subsurface interstitial O under the Si-terminated PtSi(011) surface (axes b < a < c, 1.3 O atoms/nm², most stable site 2.37 to 4.73 Å deep) was studied in BEEF-vdW on rescaled rev-vdW-DF2 geometries (remark: the same calculation in rev-vdW-DF2 missed its lab check on pure metals), where its energy of absorption of oxygen with respect to gaseous H2O minus H2 (negative when exothermic) equals 1.75 eV.
the aqueous cleavage of the Si-H bond of SiH2(SiH3)-H (a cluster model of silicon) by HF2⁻ with NH4⁺ (3 further explicit waters, etchant at 1 mol/L, its parts already together, associative path) was studied in r2SCAN-D4/SMD//B3LYP-D4 (remark: this method missed its lab check), where its complexation free energy at 25 °C (reactant complex minus separated reactants) equals 32.4 kJ mol⁻¹, its activation free energy ΔG‡ from the isolated reactants to TS1 at 25 °C (H transfer with formation of the Si-F bond) equals 69.7 kJ mol⁻¹, its ΔG(INT) vs. separated reactants (adduct, 25 °C) equals 65.8 kJ mol⁻¹, its relative Gibbs energy of TS2 (Si-H cleavage and H transfer, 25 °C, separated reactants = 0) equals 65.8 kJ mol⁻¹ and its Gibbs energy ΔG of the post-reactive complex relative to the reactants at infinite separation (25 °C) equals -46.7 kJ mol⁻¹.